Crystal  Case  Functional  Remark  Result
In-Ga-Zn oxide (amorphous, 2:3:1 metal atomic ratio)  O atom (bonded to 2 In and 2 Ga; 3.01 Å from the defect) at interstitial H (charge -1; as a hydroxyl; nearest metals Ga at 2.4 Å, Ga at 2.5 Å, In at 2.6 Å, Ga at 2.7 Å and In at 2.9 Å)  DFT-r2SCAN  such values missed their lab check; a learned potential made the glass; it may ionize in a larger cell; metals trap two of the electrons, and in HSE06 such forms are almost never as stable as charge +1  ¹⁷O quadrupolar coupling constant C_Q 3.28 MHz; electric-field-gradient (EFG) asymmetry η 0.45
amorphous In-Ga oxide (In:Ga = 2:1)  O atom (neighbours In at 2.06 Å (which has 6 O), In at 2.18 Å (6 O), In at 2.24 Å (6 O), In at 2.48 Å (5 O); 2.58 Å from the defect) at an O vacancy holding one H (charge +1; as H on metal; the missing O was bonded to 2 In and 1 Ga; nearest metals Ga at 1.9 Å, In at 2.1 Å, In at 2.7 Å, In at 3.3 Å and In at 3.5 Å)  HSE06 on r2SCAN geometries  such values missed their lab check; a learned potential made the glass  ¹⁷O quadrupolar coupling constant C_Q -3.41 MHz; electric-field-gradient (EFG) asymmetry η 0.49
amorphous In-Ga-O with In:Ga = 1:5  O atom (bonded to 2 In and 1 Ga; 3.82 Å from the defect) at interstitial H (charge -1; as a hydroxyl; nearest metals Ga at 2.5 Å, In at 2.7 Å, Ga at 2.7 Å, Ga at 2.9 Å and Ga at 2.9 Å)  HSE06 on r2SCAN geometries  such values missed their lab check; a learned potential made the glass; metals trap two of the electrons, and in HSE06 such forms are almost never as stable as charge +1  ¹⁷O quadrupolar coupling constant C_Q 5.31 MHz
In-Ga-Zn oxide (amorphous, 2:1:3 metal atomic ratio)  O atom (bonded to 1 Ga and 3 Zn; 2.92 Å from the defect) at interstitial H (charge +1; as a hydroxyl; nearest metals Ga at 2.4 Å, Zn at 2.6 Å, Zn at 2.7 Å, In at 2.7 Å and Ga at 3.0 Å)  HSE06 on r2SCAN geometries  such values missed their lab check; a learned potential made the glass; the sign means little, as η is near 1  ¹⁷O quadrupolar coupling constant C_Q -2.05 MHz
amorphous Ga-Zn-O with Ga:Zn = 5:1  O atom (bonded to 3 Ga; 2.62 Å from the defect) at interstitial H (charge -1; as H on metal; nearest metals Ga at 1.5 Å, Ga at 2.5 Å, Ga at 2.8 Å, Ga at 2.9 Å and Ga at 2.9 Å)  DFT-r2SCAN  such values missed their lab check; a learned potential made the glass; usually not the lowest form at this charge; includes a lasting rearrangement of the glass  ¹⁷O quadrupolar coupling constant C_Q 4.13 MHz; electric-field-gradient (EFG) asymmetry η 0.05
amorphous In-Ga-O with In:Ga = 3:1  O atom (bonded to 3 In and 1 Ga; 3.49 Å from the defect) at an O vacancy (charge 0; the missing O was bonded to 4 In; nearest metals In at 1.5 Å, In at 2.2 Å, In at 2.2 Å, In at 2.5 Å and In at 3.7 Å)  DFT-r2SCAN  such values missed their lab check; a learned potential made the glass; the sign means little, as η is near 1  ¹⁷O quadrupolar coupling constant C_Q 1.67 MHz; electric-field-gradient (EFG) asymmetry η 0.96
amorphous Ga-Zn-O with Ga:Zn = 2:1  O atom (bonded to 3 Ga; 2.63 Å from the defect) at an O vacancy holding two H (charge 0; as two H on metals; the missing O was bonded to 2 Ga and 1 Zn; nearest metals Ga at 1.7 Å, Zn at 1.8 Å, Ga at 2.1 Å, Ga at 3.0 Å and Ga at 3.3 Å)  HSE06 on r2SCAN geometries  such values missed their lab check; a learned potential made the glass  ¹⁷O quadrupolar coupling constant C_Q 5.55 MHz
glassy In$_2$O$_3$  O atom (bonded to 3 In; 3.10 Å from the defect) at an O vacancy with one H 2.1 Å away (charge -1; as H on metal; the missing O was bonded to 3 In; the metals nearest to the vacant site are In at 1.6 Å, In at 1.8 Å, In at 2.1 Å, In at 3.6 Å and In at 3.8 Å)  LAK on r2SCAN geometries  such values missed their lab check; a learned potential made the glass; it may ionize in a larger cell; metals trap two of the electrons, and in HSE06 such forms are almost never as stable as charge +1  ¹⁷O quadrupolar coupling constant C_Q 4.48 MHz
In-Ga-Zn oxide (amorphous, 3:1:2 metal atomic ratio)  O atom (bonded to 1 In, 1 Ga and 1 Zn; 3.35 Å from the defect) at interstitial H (charge +1; as a hydroxyl; nearest metals In at 2.5 Å, Ga at 2.5 Å, In at 2.6 Å, In at 2.7 Å and Zn at 2.8 Å)  HSE06 on r2SCAN geometries  such values missed their lab check; a learned potential made the glass  ¹⁷O quadrupolar coupling constant C_Q 4.86 MHz
In-Ga-Zn oxide (amorphous, 1:3:2 metal atomic ratio)  O atom (bonded to 1 Ga and 2 Zn; 3.56 Å from the defect) at interstitial H (charge -1; as a hydroxyl; nearest metals Zn at 2.4 Å, Zn at 2.4 Å, Zn at 2.4 Å, Ga at 2.6 Å and In at 2.7 Å)  HSE06 on r2SCAN geometries  such values missed their lab check; a learned potential made the glass; metals trap two of the electrons, and in HSE06 such forms are almost never as stable as charge +1; includes a lasting rearrangement of the glass  ¹⁷O quadrupolar coupling constant C_Q 5.02 MHz
amorphous InGaZnO4 of low density (5.24 g/cm³)  O atom (bonded to 2 In and 1 Ga; 2.99 Å from the defect) at an O vacancy (charge +2; the missing O was bonded to 1 In and 2 Ga; nearest metals Ga at 2.0 Å, In at 2.6 Å, Zn at 2.8 Å, Ga at 2.8 Å and Ga at 3.2 Å)  DFT-r2SCAN  such values missed their lab check; a learned potential made the glass; includes a lasting rearrangement of the glass  ¹⁷O quadrupolar coupling constant C_Q 3.81 MHz; electric-field-gradient (EFG) asymmetry η 0.82
amorphous In-Ga-O with In:Ga = 1:1  O atom (bonded to 3 Ga; 2.81 Å from the defect) at interstitial H (charge -1; as a hydroxyl; nearest metals In at 2.4 Å, Ga at 2.6 Å, In at 2.8 Å, Ga at 3.1 Å and Ga at 3.3 Å)  LAK on r2SCAN geometries  such values missed their lab check; a learned potential made the glass; metals trap two of the electrons, and in HSE06 such forms are almost never as stable as charge +1  ¹⁷O quadrupolar coupling constant C_Q 3.53 MHz
In-Ga-Zn oxide (amorphous, 1:4:1 metal atomic ratio)  O atom (bonded to 1 In and 2 Ga; 3.62 Å from the defect) at interstitial H (charge -1; as H on metal; nearest metals Zn at 1.8 Å, In at 1.9 Å, Ga at 2.9 Å, Zn at 2.9 Å and In at 3.1 Å)  DFT-r2SCAN  such values missed their lab check; a learned potential made the glass; usually not the lowest form at this charge  ¹⁷O quadrupolar coupling constant C_Q 4.57 MHz; electric-field-gradient (EFG) asymmetry η 0.67
amorphous Ga-Zn-O with Ga:Zn = 1:1  O atom (bonded to 2 Ga and 2 Zn at 1.86 to 2.21 Å), defect-free, melt-quenched sample 5  r2SCAN with semicore states  such values missed their lab check; a learned potential made the glass  ¹⁷O quadrupolar coupling constant C_Q 2.71 MHz
In-Ga-Zn oxide (amorphous, 3:1:1 metal atomic ratio)  O atom (bonded to 3 In; 3.25 Å from the defect) at interstitial H (charge -1; as a hydroxyl; nearest metals Ga at 2.5 Å, In at 2.7 Å, Ga at 2.7 Å, In at 2.9 Å and Ga at 3.1 Å)  DFT-r2SCAN  such values missed their lab check; a learned potential made the glass; it may ionize in a larger cell; metals trap two of the electrons, and in HSE06 such forms are almost never as stable as charge +1; includes a lasting rearrangement of the glass  ¹⁷O quadrupolar coupling constant C_Q 4.05 MHz; electric-field-gradient (EFG) asymmetry η 0.15
amorphous In-Zn-O with In:Zn = 1:5  O atom (bonded to 4 Zn; 3.95 Å from the defect) at an O vacancy (charge +2; the missing O was bonded to 2 In and 2 Zn; nearest metals Zn at 2.3 Å, Zn at 2.4 Å, In at 2.4 Å, In at 2.7 Å and Zn at 2.9 Å)  HSE06 on r2SCAN geometries  such values missed their lab check; a learned potential made the glass  ¹⁷O quadrupolar coupling constant C_Q -1.98 MHz
amorphous In-Ga-O with In:Ga = 1:2  O atom (bonded to 2 In and 1 Ga at 1.83 to 2.12 Å), defect-free, melt-quenched sample 4  LAK on r2SCAN geometries  such values missed their lab check; a learned potential made the glass  ¹⁷O quadrupolar coupling constant C_Q 5.31 MHz
amorphous Ga-Zn-O with Ga:Zn = 1:2  O atom (bonded to 1 Ga and 2 Zn; to 1 Ga and 3 Zn without the defect; 3.71 Å from the defect) at an O vacancy (charge +2; the missing O was bonded to 3 Zn; nearest metals Zn at 1.8 Å, Zn at 1.9 Å, Ga at 3.0 Å, Ga at 3.1 Å and Ga at 3.2 Å)  DFT-r2SCAN  such values missed their lab check; a learned potential made the glass; includes a lasting rearrangement of the glass; the sign means little, as η is near 1  ¹⁷O quadrupolar coupling constant C_Q 3.46 MHz; electric-field-gradient (EFG) asymmetry η 0.99
amorphous In-Zn-O with In:Zn = 2:1  O atom (bonded to 3 In and 1 Zn at 2.10 to 2.20 Å), defect-free, melt-quenched sample 4  r2SCAN with semicore states  such values missed their lab check; a learned potential made the glass  ¹⁷O quadrupolar coupling constant C_Q 1.66 MHz
amorphous Ga2O3  O atom (bonded to 3 Ga at 1.86 to 2.03 Å), defect-free, quenched sample 8  r2SCAN with semicore states  such values missed their lab check; a learned potential made the glass  ¹⁷O quadrupolar coupling constant C_Q 5.18 MHz
amorphous Ga-Zn-O with Ga:Zn = 1:5  O atom (neighbours Ga at 1.80 Å (which has 3 O), Zn at 2.06 Å (4 O), Zn at 2.11 Å (4 O), Zn at 2.16 Å (4 O); 2.41 Å from the defect) at an O vacancy (charge +2; the missing O was bonded to 2 Ga and 1 Zn; nearest metals Ga at 1.9 Å, Zn at 2.2 Å, Zn at 3.3 Å, Zn at 3.5 Å and Zn at 3.5 Å)  LAK on r2SCAN geometries  such values missed their lab check; a learned potential made the glass; includes a lasting rearrangement of the glass  ¹⁷O quadrupolar coupling constant C_Q 4.65 MHz; electric-field-gradient (EFG) asymmetry η 0.55
amorphous In-Ga-Zn oxide (In:Ga:Zn = 1:2:1)  O atom (bonded to 1 In and 2 Ga; 2.31 Å from the defect) at an O vacancy holding one H (charge -1; as H on metal; the missing O was bonded to 1 In and 2 Ga; nearest metals Ga at 1.9 Å, In at 2.0 Å, Ga at 2.5 Å, Zn at 2.7 Å and In at 3.1 Å)  HSE06 on r2SCAN geometries  such values missed their lab check; a learned potential made the glass; metals trap two of the electrons, and in HSE06 such forms are almost never as stable as charge +1; includes a lasting rearrangement of the glass  ¹⁷O quadrupolar coupling constant C_Q 6.49 MHz
In-Ga-Zn oxide (amorphous, 3:2:1 metal atomic ratio)  O atom (bonded to 1 In and 2 Ga; 1.73 Å from the defect) at an O vacancy holding one H (charge +1; as H on metal; the missing O was bonded to 1 In and 2 Ga; nearest metals Ga at 1.7 Å, Ga at 2.1 Å, In at 2.5 Å, Ga at 3.0 Å and Zn at 3.6 Å)  DFT-r2SCAN  such values missed their lab check; a learned potential made the glass  ¹⁷O quadrupolar coupling constant C_Q 6.83 MHz; electric-field-gradient (EFG) asymmetry η 0.39